Calculated properties

| Crystal | Space group | System | Functional | Remark | Result |
|---|---|---|---|---|---|
| monoclinic Y4AsO4Cl | P2/m | +1% uniaxial deformation along [010], cell otherwise fixed | MACE-MPA-0+D3(BJ) (machine-learned potential) | - | total energy per atom referenced to zero strain 0.795 meV/atom; uniaxial tensile stress (negative in compression) 1.467 GPa |
| HgCdSSe | Pmm2 | - | LDA | - | enthalpy of formation -0.4 eV atom⁻¹ |
| monoclinic TiSiO4 | P2 | -3.6% uniaxial deformation along [010], cell otherwise fixed | PBEsol | doubtful | harmonic mean of the directional hole effective masses 2.237 mₑ |
| orthorhombic BaPbSn2O6 | Amm2 | (001) biaxial strain, ε = -1% | PET-OMAD-S+D3(BJ) (machine-learned potential) | without LO-TO splitting | ω_max(Γ) 739 cm-1 |
| chalcopyrite AgAlSe2 | - | (110) biaxial strain, ε = -1.5% | PBE+D3(BJ) | without LO-TO splitting | ω_max(Γ) 370 cm-1 |
| hexagonal NbMo2ReS8 | P-6m2 | (0001) biaxial strain, ε = -1.5% | PBE+D3(BJ) | - | mean atomic volume 17 Å³ per atom |
| tetragonal HfNiPb5 | P4/mmm | - | PBEsol | - | N(E) within ~0.2 eV of E_F 0.629 states/eV per atom |
| trigonal Pb2SnSeTe2 | P-3m1 | - | PET-OMat-S (machine-learned potential) | - | mean atomic volume 33 Å³ per atom |